First-principles data

compound, space group, case, theory, workfunction [eV], measured
Zr3TiN4, I4/mmm, "(100) surface, 9.0 Å film", r2SCAN meta-GGA, 2.04, -
ScPd6Ga2, C2/m, "(100) surface, 7.6 Å film", vdW-DF-cx, 4.75, -
TiIr₄Al₅(1 1 0) slab, "P4/mmm, no. 123", 8.3 Å film, GGA-PBEsol, 4.88, -
CoPt₃(1 1 1) slab, "Pm3̄m, no. 221", 8.8 Å film, HSE06 hybrid DFT, 5.19, -
Y₅Ru₄Ni(1 1 0) slab, "P4/mmm, no. 123", 7.1 Å film, HSE06 hybrid DFT, 3.73, -
ThAu₂In(1 1 0) slab, "Fm3̄m, no. 225", 5.0 Å film, HSE06 hybrid DFT, 3.69, -
Ag7In3, C2/m, "(100) surface, 7.3 Å film", r²SCAN+D3(BJ)-ATM, 4.33, -
AuZnGe(1 1 0) slab, "F4̄3m, no. 216", 6.4 Å film, GGA-PBEsol, 4.57, -
Ba3Al2Sn2, -, "(100) film, about 11 Å thick, with In for the outermost Al", r2SCAN meta-GGA, 3.35, -
V3Ru3Ga2, R3m, "(11-20) surface, 4.2 Å film", GGA-PBEsol, 4.58, -
MgPtIn(1 0 0) slab, "I4mm, no. 107", 13.9 Å film, HSE06 hybrid DFT, 3.90, -
NiAu2Sn4, C2/m, "(001) surface, 5.8 Å film", r2SCAN meta-GGA, 4.62, -
MoSi2, Pnma, "(001) surface, 8.4 Å film", r2SCAN meta-GGA, 3.73, MoSi2 (I4/mmm): work function = 4.73 eV
Zr2Co2Al, Immm, "(100) surface, 4.0 Å film", GGA-PBEsol, 4.19, -
Rh (rhodium), "R3̄m, no. 166", "(0001) face, 6.5 Å film", r2SCAN meta-GGA, 5.05, "Rh (fcc, Fm-3m): work function = 4.98 eV (298 K)"
Ta₂PdAl₃(101̄0) slab, "P6₃/mmc, no. 194", 4.5 Å film, GGA-PBEsol, 4.34, -